Computed values

When polar orthorhombic (Pca21) ZrO2 with uncompensated vacancies on 3.12% of the O sites ((111) film at +2% biaxial strain, Zr32O62 cell, uniform polarization reversal through the tetragonal structure) is calculated with LDA (remark: not checked against measurements), the switching barrier is 33.0 meV per formula unit, the energy of the reversed state relative to the start, with the dopants left in place is 2.6 meV per formula unit and the spontaneous polarization (half the charge switched along c) is 53.6 μC/cm².
We ran HSE06 on r²SCAN+rVV10 geometries on the polar Pca2₁ phase of HfO2 with 12.5 cat.% Sc and compensating vacancies on 3.12% of O sites ((111) film at -2% biaxial strain, one quasi-random Hf28Sc4O62 cell, uniform polarization reversal with the polar and spacer layers swapping roles) (remark: not checked against measurements) and found that its switching barrier is 66.6 meV per formula unit.
We ran LDA on the polar Pca2₁ phase of ZrO2 with 6.25 cat.% Ba and compensating vacancies on 3.12% of O sites ((111) film at 0% biaxial strain, one quasi-random Zr30Ba2O62 cell, lowest unconstrained path found for polarization reversal in 32 formula units) (remark: not checked against measurements) and found that its switching barrier is 23.0 meV per formula unit.
We ran GGA-PBEsol on polar orthorhombic (Pca21) ZrO2 with Mg on 6.25% of the cation sites and Nb on 12.5% of the cation sites (stress-free, one quasi-random Zr26Nb4Mg2O64 cell, uniform polarization reversal with oxygen crossing the cation planes, through Pbcm) (remark: not checked against measurements) and found that its switching barrier is 132.8 meV per formula unit, its energy of the reversed state relative to the start, with the dopants left in place is 4.7 meV per formula unit and its spontaneous polarization (half the charge switched along c) is 68.5 μC/cm².
When the polar Pca2₁ phase of HfO2 with 6.25 cat.% Nd and compensating vacancies on 1.56% of O sites ((111) film at 0% biaxial strain, one quasi-random Hf30Nd2O63 cell, uniform polarization reversal through the tetragonal structure) is calculated with HSE06 on r²SCAN+rVV10 geometries (remark: not checked against measurements; the tetragonal structure is distorted), the switching barrier is 61.1 meV per formula unit.
When the polar o-phase of Hf0.5Zr0.5O2 (Pca2₁) ((011) film at -2% biaxial strain, one quasi-random Hf16Zr16O64 cell, lowest unconstrained path found for polarization reversal in 32 formula units) is calculated with LDA (remark: not checked against measurements; the path passes a structure below both polar states), the switching barrier is 22.8 meV per formula unit.
We ran GGA-PBEsol on the polar Pca2₁ phase of HfO2 with 3.12 cat.% Be and compensating vacancies on 1.56% of O sites ((111) film at +2% biaxial strain, one quasi-random Hf31BeO63 cell, lowest unconstrained path found for polarization reversal in 32 formula units) (remark: not checked against measurements) and found that its switching barrier is 33.2 meV per formula unit.
We ran r²SCAN+rVV10 on wz-AlN:Y (16.7 at.% of cations) with Y in unbroken [0001] columns (stress-free, Al40Y8N48 cell, uniform polarization reversal through the layered hexagonal structure) (remark: not checked against measurements) and found that its switching barrier is 303.5 meV per formula unit and its energy of the reversed state relative to the start, with the dopants left in place is -0.1 meV per formula unit.
When the polar Pca2₁ phase of ZrO2 with 6.25 cat.% La and compensating vacancies on 1.56% of O sites ((111) film at -2% biaxial strain, one quasi-random Zr30La2O63 cell, uniform polarization reversal with oxygen crossing the cation planes, through Pbcm) is calculated with HSE06 on r²SCAN+rVV10 geometries (remark: not checked against measurements), the switching barrier is 144.6 meV per formula unit.
We ran r²SCAN+rVV10 on wurtzite ZnS with Mg on 8.33% of the cation sites (stress-free, one quasi-random Zn44Mg4S48 cell, lowest unconstrained path found for polarization reversal in 48 formula units) (remark: not checked against measurements) and found that its switching barrier is 82.9 meV per formula unit.
We ran LDA on polar orthorhombic (Pca21) HfO2 with N on 1.56% of the anion sites and F on 1.56% of the anion sites (stress-free, Hf32O62NF cell, uniform polarization reversal through the tetragonal structure) (remark: not checked against measurements) and found that its switching barrier is 78.2 meV per formula unit, its energy of the reversed state relative to the start, with the dopants left in place is 2.3 meV per formula unit and its spontaneous polarization (half the charge switched along c) is 55.1 μC/cm².
When w-BeO:Zn with Zn at 50% of cation sites (stress-free, one quasi-random Be24Zn24O48 cell, lowest unconstrained path found for polarization reversal in 48 formula units) is calculated with r²SCAN+rVV10 (remark: not checked against measurements), the switching barrier is 56.5 meV per formula unit.